Simulation summary

SevenNet-l3i5 (machine-learned potential) gives KB$_{2}$NbO$_{6}$ (R-3) an elastic stiffness coefficient c$_{44}$ of 11.96 GPa and a Poisson's ratio (Hill) of 0.229.
PET-OMat-S (machine-learned potential) predicts that Ca2Ni3 (P-3m1) has an elastic stiffness coefficient c$_{44}$ of 10.54 GPa and a Poisson's ratio (Hill) of 0.259.
PET-OMat-S (machine-learned potential) gives ordered Sn$_{1.5}$GeSi$_{0.5}$N$_{4}$ (R3m) an elastic stiffness coefficient c$_{44}$ of 118.9 GPa, a Poisson's ratio (Hill) of 0.214, a H$_{V}$ (empirical estimate) of 20.16 GPa, a longitudinal sound speed in the polycrystalline material of 7.468 km s⁻¹, a transverse elastic wave velocity in the polycrystal of 4.503 km s⁻¹ and a Debye temperature from elastic constants of 655.6 K.
PET-OMat-S (machine-learned potential) predicts that SrLaNO (R3m) has an elastic stiffness coefficient c$_{44}$ of 41.72 GPa, a Poisson's ratio (Hill) of 0.284, a longitudinal sound speed in the polycrystalline material of 5.300 km s⁻¹, a transverse elastic wave velocity in the polycrystal of 2.911 km s⁻¹ and a Debye temperature from elastic constants of 366.1 K.
MACE-MPA-0 (machine-learned potential) predicts that Pt4GeSi (P4/mmm) has an elastic stiffness coefficient c$_{44}$ of 49.42 GPa, a Poisson's ratio (Hill) of 0.411, a longitudinal sound speed in the polycrystalline material of 3.742 km s⁻¹, a transverse elastic wave velocity in the polycrystal of 1.457 km s⁻¹ and a Debye temperature from elastic constants of 194.0 K.
PET-OMat-S (machine-learned potential) gives Ba2AgAuAs2 (P-6m2) an elastic stiffness coefficient c$_{44}$ of 23.59 GPa, a Poisson's ratio (Hill) of 0.257, a longitudinal sound speed in the polycrystalline material of 3.485 km s⁻¹, a transverse elastic wave velocity in the polycrystal of 1.992 km s⁻¹ and a Debye temperature from elastic constants of 215.9 K.
As measured, SrMoO4 (I41/a) has a C44 of 35 GPa (tetragonal), a Poisson's ratio of 0.3, a longitudinal speed of sound of 5.106 km/s (298 K, Hill average from single-crystal elastic constants, ultrasonic pulse), a transverse speed of sound of 2.712 km/s (Hill average from single-crystal elastic constants, ultrasonic pulse) and a Debye temperature of 252 K (scheelite, from elastic constants). PBEsol gives scheelite-type SrMoO4 (I41/a) an elastic stiffness coefficient c$_{44}$ of 34.28 GPa, an ω$_{max}$(Γ) of the simulation cell of 880.8 1/cm, a Poisson's ratio (Hill) of 0.297, a longitudinal sound speed in the polycrystalline material of 4.966 km s⁻¹, a transverse elastic wave velocity in the polycrystal of 2.670 km s⁻¹ and a Debye temperature from elastic constants of 364.7 K.
MACE-MPA-0 (machine-learned potential) predicts that KSr$_{2}$InBr$_{6}$ (R3) has an elastic stiffness coefficient c$_{44}$ of 8.54 GPa, a Poisson's ratio (Hill) of 0.345, a longitudinal sound speed in the polycrystalline material of 2.781 km s⁻¹, a transverse elastic wave velocity in the polycrystal of 1.351 km s⁻¹ and a Debye temperature from elastic constants of 131.9 K.
PET-OMat-S (machine-learned potential) gives NbCo$_{5}$ (P-62m) an elastic stiffness coefficient c$_{44}$ of 78.03 GPa, a Poisson's ratio (Hill) of 0.302, a longitudinal sound speed in the polycrystalline material of 5.573 km s⁻¹, a transverse elastic wave velocity in the polycrystal of 2.966 km s⁻¹ and a Debye temperature from elastic constants of 434.1 K.
PET-MAD-S 1.6 (machine-learned potential) gives NaInS$_{2}$ (R3m) an elastic stiffness coefficient c$_{44}$ of 12.59 GPa, a Poisson's ratio (Hill) of 0.305, a longitudinal sound speed in the polycrystalline material of 4.583 km s⁻¹, a transverse elastic wave velocity in the polycrystal of 2.429 km s⁻¹ and a Debye temperature from elastic constants of 291.1 K.
PBEsol gives MgCd$_{3}$Zn$_{2}$O$_{6}$ (P3m1) an elastic stiffness coefficient c$_{44}$ of 17.98 GPa, a Poisson's ratio (Hill) of 0.402, a longitudinal sound speed in the polycrystalline material of 4.982 km s⁻¹, a transverse elastic wave velocity in the polycrystal of 2.015 km s⁻¹ and a Debye temperature from elastic constants of 282.8 K.
PBEsol predicts that ordered Mg$_{0.2}$Zn$_{0.8}$S (R-3m) has an elastic stiffness coefficient c$_{44}$ of 44.98 GPa, a Poisson's ratio (Hill) of 0.278, a longitudinal sound speed in the polycrystalline material of 5.898 km s⁻¹, a transverse elastic wave velocity in the polycrystal of 3.270 km s⁻¹ and a Debye temperature from elastic constants of 429.3 K.
HSE06 predicts that Li2TlBiO4 (I-42m) has an elastic stiffness coefficient c$_{44}$ of 21.50 GPa.
SevenNet-0 (machine-learned potential) gives CsSrCO3F (P-6m2) an elastic stiffness coefficient c$_{44}$ of 15.65 GPa, a Poisson's ratio (Hill) of 0.296, a longitudinal sound speed in the polycrystalline material of 4.187 km s⁻¹, a transverse elastic wave velocity in the polycrystal of 2.253 km s⁻¹ and a Debye temperature from elastic constants of 284.5 K.
LDA predicts that BaSrAuP (F-43m) has an elastic stiffness coefficient c$_{44}$ of 22.61 GPa, a Poisson's ratio (Hill) of 0.278, a longitudinal sound speed in the polycrystalline material of 3.540 km s⁻¹, a transverse elastic wave velocity in the polycrystal of 1.963 km s⁻¹ and a Debye temperature from elastic constants of 218.1 K.
PET-MAD-S 1.6 (machine-learned potential) predicts that aluminium orthovanadate (AlVO$_{4}$) (Fd-3m) has an elastic stiffness coefficient c$_{44}$ of 115.5 GPa and a Poisson's ratio (Hill) of 0.350.
PET-OMat-S (machine-learned potential) gives Ti$_{4}$ZrRh (P4/mmm) an elastic stiffness coefficient c$_{44}$ of 51.02 GPa, a Poisson's ratio (Hill) of 0.339, a longitudinal sound speed in the polycrystalline material of 5.187 km s⁻¹, a transverse elastic wave velocity in the polycrystal of 2.560 km s⁻¹ and a Debye temperature from elastic constants of 330.1 K.
PBEsol predicts that Cu$_{2}$YBiO$_{6}$ (R3) has an elastic stiffness coefficient c$_{44}$ of 53.85 GPa, a largest single-site spin moment (m$_{max}$) of 0.257 μB, a Poisson's ratio (Hill) of 0.334, a longitudinal sound speed in the polycrystalline material of 5.040 km s⁻¹, a transverse elastic wave velocity in the polycrystal of 2.516 km s⁻¹ and a Debye temperature from elastic constants of 377.1 K.
MACE-MPA-0 (machine-learned potential) predicts that NaAcPb2S4 (I4/mmm, no. 139) has an elastic stiffness coefficient c$_{44}$ of 16.19 GPa, a Poisson's ratio (Hill) of 0.286, a longitudinal sound speed in the polycrystalline material of 3.676 km s⁻¹, a transverse elastic wave velocity in the polycrystal of 2.013 km s⁻¹ and a Debye temperature from elastic constants of 222.6 K.
SevenNet-0 (machine-learned potential) predicts that ZrNbAl4 (P6/mmm) (remark: doubtful: the cell is unstable against strain in DFT) has an elastic stiffness coefficient c$_{44}$ of 35.79 GPa, a Poisson's ratio (Hill) of 0.364, a longitudinal sound speed in the polycrystalline material of 5.861 km s⁻¹, a transverse elastic wave velocity in the polycrystal of 2.708 km s⁻¹ and a Debye temperature from elastic constants of 350.6 K.
MACE-MPA-0 (machine-learned potential) gives IrPd$_{3}$Al$_{4}$ (P4/mmm) an elastic stiffness coefficient c$_{44}$ of 84.80 GPa, a Poisson's ratio (Hill) of 0.363, a longitudinal sound speed in the polycrystalline material of 5.129 km s⁻¹, a transverse elastic wave velocity in the polycrystal of 2.381 km s⁻¹ and a Debye temperature from elastic constants of 329.9 K.
PET-OMat-S (machine-learned potential) predicts that LuZrTi$_{2}$P$_{2}$ (I4mm) has an elastic stiffness coefficient c$_{44}$ of 88.11 GPa, a Poisson's ratio (Hill) of 0.236, a longitudinal sound speed in the polycrystalline material of 5.828 km s⁻¹, a transverse elastic wave velocity in the polycrystal of 3.425 km s⁻¹ and a Debye temperature from elastic constants of 438.3 K.
HISS gives NiAu$_{2}$Zn (Fm-3m) an elastic stiffness coefficient c$_{44}$ of 83.49 GPa and a Poisson's ratio (Hill) of 0.420.
PET-OMat-S+D3(BJ) (machine-learned potential) predicts that BeMgSn$_{2}$As$_{4}$ (I-4) has an elastic stiffness coefficient c$_{44}$ of 37.53 GPa, a Poisson's ratio (Hill) of 0.290, a longitudinal sound speed in the polycrystalline material of 4.440 km s⁻¹, a transverse elastic wave velocity in the polycrystal of 2.416 km s⁻¹ and a Debye temperature from elastic constants of 276.3 K.
PBEsol predicts that CrCu$_{4}$In (F-43m) has an elastic stiffness coefficient c$_{44}$ of 63.66 GPa, a largest single-site spin moment (m$_{max}$) of 3.531 μB, a Poisson's ratio (Hill) of 0.324, a longitudinal sound speed in the polycrystalline material of 4.842 km s⁻¹, a transverse elastic wave velocity in the polycrystal of 2.469 km s⁻¹ and a Debye temperature from elastic constants of 346.8 K.
MACE-MPA-0 (machine-learned potential) predicts that B$_{3}$AlPSb$_{3}$ (R3m) has an elastic stiffness coefficient c$_{44}$ of 32.51 GPa, a Poisson's ratio (Hill) of 0.358, a H$_{V}$ (empirical estimate) of 4.573 GPa, a longitudinal sound speed in the polycrystalline material of 5.213 km s⁻¹, a transverse elastic wave velocity in the polycrystal of 2.453 km s⁻¹ and a Debye temperature from elastic constants of 309.2 K.
PET-OMAD-S (machine-learned potential) predicts that Mg$_{2}$PbS$_{3}$ (P-3m1) has an elastic stiffness coefficient c$_{44}$ of 47.77 GPa, a Poisson's ratio (Hill) of 0.242, a longitudinal sound speed in the polycrystalline material of 5.018 km s⁻¹, a transverse elastic wave velocity in the polycrystal of 2.926 km s⁻¹ and a Debye temperature from elastic constants of 355.6 K.
PET-OMat-S (machine-learned potential) gives Sc$_{2}$NiAg (P4/mmm) an elastic stiffness coefficient c$_{44}$ of 42.33 GPa, a Poisson's ratio (Hill) of 0.325, a longitudinal sound speed in the polycrystalline material of 4.786 km s⁻¹, a transverse elastic wave velocity in the polycrystal of 2.439 km s⁻¹ and a Debye temperature from elastic constants of 310.1 K.
MACE-MPA-0 (machine-learned potential) gives NaSrLaBr$_{6}$ (P3) an elastic stiffness coefficient c$_{44}$ of 18.08 GPa, a Poisson's ratio (Hill) of 0.304, a longitudinal sound speed in the polycrystalline material of 3.245 km s⁻¹, a transverse elastic wave velocity in the polycrystal of 1.723 km s⁻¹ and a Debye temperature from elastic constants of 184.9 K.
SevenNet-0 (machine-learned potential) gives Sr$_{3}$Ga$_{2}$O$_{6}$ (I4/mmm) an elastic stiffness coefficient c$_{44}$ of 52.97 GPa and a Poisson's ratio (Hill) of 0.302.
PBEsol gives CaScRh$_{2}$ (P4/mmm) an elastic stiffness coefficient c$_{44}$ of 42.69 GPa, an intraband plasma frequency ω$_{p}$ (isotropic average) of 5.709 eV, an ω$_{p}$ (basal plane) of 5.863 eV, a bare c-axis plasma frequency ω$_{p}$,c of 5.388 eV, a product of resistivity and electron mean free path, averaged over directions of 12.35 10⁻¹⁶ Ω m² and a basal-plane resistivity scaling figure of merit (ρ$_{0λ}$) of 11.79 10⁻¹⁶ Ω m².
PET-MAD-S 1.6 (machine-learned potential) predicts that PtSn$_{3}$S$_{8}$ (R-3m) has an elastic stiffness coefficient c$_{44}$ of 27.54 GPa, a Poisson's ratio (Hill) of 0.243, a longitudinal sound speed in the polycrystalline material of 4.209 km s⁻¹, a transverse elastic wave velocity in the polycrystal of 2.453 km s⁻¹ and a Debye temperature from elastic constants of 284.9 K.